{"formula": "gaseous InCl2I", "case": "name: dichloroiodoindium", "xc": "ωB97M-V//ωB97X-D3(BJ)", "remark": "not checked against measurements; probably a little low, as the bonds to iodine come out too short", "EA (vertical) [eV]": 1.11, "vertical detachment energy (VDE) of the anion [eV]": 3.34}
{"formula": "the gas-phase dissociative ionization e⁻ + CClBr → CBr + Cl⁺ + 2 e⁻", "xc": "B2GP-PLYP-D3(BJ)//ωB97X-D3(BJ)", "remark": "this method's mean absolute error is over its lab check's limit", "thermodynamic threshold (T = 0 K) [eV]": 16.18}
{"formula": "gas-phase dissociative ionization e⁻ + ZrF2(NMe2)2 → ZrF2(NMe2) + NMe2⁺ + 2 e⁻", "xc": "ωB97M-V//ωB97X-D3(BJ)", "remark": "not checked against measurements; a ground state's spin is unsure; the ion is taken intact, though it has a lower isomer", "thermodynamic threshold (T = 0 K) [eV]": 12.56}
{"formula": "monoclinic zirconium(IV) oxide", "case": "vacancy on the Zr sublattice (V(Zr)), charge -1, spin 1/2, about C1 symmetry, nucleus: Zr with 7 O at 1.92 to 2.75 Å, 2.75 Å from the atom with the most spin", "xc": "r²SCAN on HSE06 geometries", "remark": "the state is in doubt; the isotropic part lacks core polarization; in a test radical the isotropic part was over 25% off the all-electron value", "axial hyperfine parameter b of ⁹¹Zr (defined by A∥ = a + 2b) [MHz]": 0.14}
{"formula": "reaction Mo(CH2CHCH2)Cp(CO)2* + O* → Mo(CH2CCH2)Cp(CO)2* + OH* on Mo(321)", "xc": "optB88-vdW//rev-vdW-DF2", "remark": "this method puts whole depositions too far uphill", "reaction energy at infinite separation of the adsorbed species [eV]": 0.19}
{"formula": "Al-for-Hf substitution in a monoclinic HfO2(010) stack with TiN(001) electrodes on both sides and 7.5 extra O per nm²", "case": "3.4 Å from the electrode's outer plane at interface 1, in the monoclinic HfO2, at a site bonded to 7 O, 9.4×10¹³ per cm²", "xc": "HSE06", "remark": "one site in one model; the defect moves or rebonds away from this site; includes a wider rearrangement of the stack; a hybrid's energy for a metal is a doubtful reference; not checked against measurements", "formation energy at the Fermi level of the electrode, with fcc Al and hcp Hf as reservoirs [eV]": 2.37}
{"formula": "the aqueous cleavage of the Si-As bond of SiH2(OH)-AsH2 (a cluster model of arsenic-doped silicon) by water", "case": "3 further explicit waters, in pure water, direct path with no adduct", "xc": "B3LYP-D4/C-PCM", "remark": "this method missed its lab check", "G(top) − G(bottom) at 25 °C for the two points that set the ωB97M-V barrier [kJ/mol]": 88.5}
{"formula": "aqueous cleavage of the Si-Si bond of Si(OSiH3)3-SiH3 (a cluster model of silicon under its native oxide) by HF", "case": "3 further explicit waters, etchant at 1 mol/L, associative path", "xc": "ωB97M-V/SMD//B3LYP-D4", "remark": "this method missed its lab check", "electronic energy of the reactant complex relative to the isolated reactants [kJ/mol]": -20.1, "Eel(TS1) − Eel(separated reactants) for Si–F bond formation with 2 H transfers [kJ/mol]": -5.2, "ΔE_elec of the first intermediate (adduct) vs. separated reactants [kJ/mol]": -15.8, "electronic energy at the second saddle point (breaking Si···Si bond) with the separated reactants taken as zero [kJ/mol]": 34.1, "electronic energy ΔE of intermediate 2 (after bond scission, with a new group bound to the centre) referenced to the free reactants [kJ/mol]": 18.9, "electronic energy of the third saddle point (H transfer) relative to the separated-reactant limit [kJ/mol]": 21.2}
{"formula": "gaseous AlH(NEt2)⁺", "case": "singlet, cation of: (diethylamido)hydridoaluminium", "xc": "ωB97X-D3(BJ)", "distance between the central Al atom and a coordinating H atom [Å]": 1.546, "interatomic distance d(Al-N) [Å]": 1.723, "angle H-Al-N [deg]": 170}
{"formula": "a-C:H with 36 at.% H (modeled as C96H54)", "case": "one HF molecule, at one cell's lowest site, centred 2.1 Å from the nearest atom of the undisturbed glass, closest contact H to C 1.97 Å, at rest", "xc": "r²SCAN+rVV10", "remark": "the glass is a bond-switching model", "Bader charge q_mol of the molecule [e]": -0.09, "intramolecular bond distance [Å]": 0.962, "max. atomic displ. (host atoms) [Å]": 0.05, "distortion energy of the glass matrix [eV]": 0.01}
{"formula": "α-quartz silicon(IV) oxide", "case": "substitutional Ga on the Si site complexed with substitutional P on the Si site (Ga(Si)–P(Si)), charge -1, spin 1/2, about C1 symmetry, nucleus: Ga with 4 O at 1.79 to 1.83 Å, part of the defect, 3.14 Å from the atom with the most spin", "xc": "r²SCAN on HSE06 geometries", "remark": "this charge is never the stable one; the isotropic part lacks core polarization; in a test radical the isotropic part was over 25% off the all-electron value", "isotropic hyperfine parameter a(⁶⁹Ga) [MHz]": -4.11, "⁶⁹Ga anisotropic hyperfine parameter b (A∥ = a + 2b) [MHz]": 0.28}
{"formula": "SiHN(CH3)2 adspecies on the Si termination of tetragonal WSi2(112)", "xc": "RPBE//rev-vdW-DF2", "remark": "the same calculation in rev-vdW-DF2 missed its lab check; the surface itself rearranges", "ΔEf [CH4(g)/NH3(g)/SiH4(g)/H2(g) reference] [eV]": 1.70}
{"formula": "tin substituting for a single silicon atom 0.6 Å beneath the nickel-terminated (100) surface of delta-Ni2Si", "case": "axes b < a < c, Sn relaxes off the site", "xc": "RPBE on rescaled rev-vdW-DF2 geometries", "remark": "the same calculation in rev-vdW-DF2 missed its lab check on pure metals; the clean slab may be magnetic", "substitution energy E_sub (Sn from solid α-Sn, Si to solid Si) [eV]": 0.45}
{"formula": "Cu self-adatom at a close-packed step on Cu(100), Ni impurities filling alternate edge positions", "xc": "r²SCAN+rVV10", "remark": "this method missed its lab check on metal adatoms; the added element's arrangement is assumed", "step-foot adsorption energy, E_ads = E(slab+atom) − E(slab) − E(atom) [eV]": -3.944}
{"formula": "Co interstitial in a-InGaZnO4", "case": "charge +3, Fermi level at mid-gap, mean over cells' lowest sites", "xc": "r²SCAN+rVV10 on r²SCAN geometries", "remark": "not checked against measurements; a learned potential made the glass", "solution energy with bulk cobalt as the reference state [eV]": -1.69, "E_sol (ref. free Co atom) [eV]": -6.58}
{"formula": "germanium-doped R3m InGaZnO4 with a dopant concentration of 1.4×10²¹ cm⁻³ (11.1% of the gallium sites)", "case": "crystal with Ga and Zn in separate layers, periodic array of neutral dopants, at the undoped r2SCAN lattice, no spin-orbit coupling", "xc": "LAK on r²SCAN geometries", "remark": "not checked against measurements", "Fermi level relative to the conduction band minimum [eV]": 1.310}